{"formula": "YSc₃Ge₂", "sg": "P4/nmm", "xc": "r²SCAN", "net spin moment [μ_B/atom]": 0.25}
{"formula": "Cs₃MoF₆", "sg": "R-3m", "xc": "GGA-PBE", "calculated VBM–CBM gap [eV]": 1.12}
{"formula": "delafossite AgAlO2", "sg": "R-3m", "xc": "GGA-PBE", "ρ [g/cm³]": 6.09, "formation energy with respect to competing phases [meV per atom]": -46, "atomization energy per atom [eV atom⁻¹]": 4.99}
{"formula": "ZnFeInO₄", "sg": "P3m1", "xc": "r²SCAN+U+rVV10", "formation energy [eV atom⁻¹]": -1.76}